First-principles data

HfNi2Si2 (hafnium nickel silicide) (I4/mmm) (+1% [001] uniaxial strain) was studied in MS-B86bl, where its calculated band gap Eg equals 0.0 eV.
chalcopyrite MgGeP2 ((100) in-plane biaxial strain of +2%) was studied in HISS+SOC, where its softest optical mode frequency at q = 0 (negative if unstable) equals 123.7 cm^-1.
HfZrS2Te2 (P-3m1) (+0.5% biaxial strain in the (0001) plane) was studied in r²SCAN+rVV10 (remark: without LO-TO splitting), where its top zone-centre optical mode equals 311 cm^-1.
Within WC, Ag2PbGeCl6 (R3) is found to have a volume per atom of 25 A^3/atom.